DFT results

r²SCAN predicts that a neutral Mg vacancy in Mg₂Pt₆B (Fm3̄m) (36-atom cell) has a density of states within about 0.4 eV of the Fermi energy of 0.550 states/eV per atom.

HSE06 predicts that HfTi3C2N2 (P4mm) has a calculated band-gap energy of 0.00 eV.

r²SCAN predicts that the (001) surface of Ti5NbRu6 (Immm) (6.5 Å film) has a mean nearest-neighbor separation of 2.618 angstrom, a vertical distance between the film's topmost and bottommost nuclei of 4.442 angstrom and a closest atom–atom distance of 2.565 angstrom.

LDA predicts that InAl3As2P2 (Pmm2) has an average volume per atom of 22.2 Å³ per atom.

MS-PBEl gives 1T-titanium disulfide a calculated energy separation between the highest filled and lowest empty states of 0.182 eV.

HSE06 predicts that a neutral O vacancy (site 1 of 2) in Ba₂AgB₂O₆ (C2/m) (66-atom cell, from the pure elements) (remark: doubtful: it includes the strain energy of another functional's geometry) has a formation enthalpy of 1.97 eV.

r²SCAN predicts that the (110) surface of Sc2AgGa (P4/mmm) (7.0 Å film) has a mean nearest-neighbor separation of 2.846 angstrom, a vertical distance between the film's topmost and bottommost nuclei of 5.092 angstrom and a closest atom–atom distance of 2.771 angstrom.

PBEsol gives Mn substituting for Y in A-type Y2O3 (P-3m1) (1 in 12) a total spin moment per cell of 4 μ_B and a highest spin moment of any atom of 2.975 μ_B.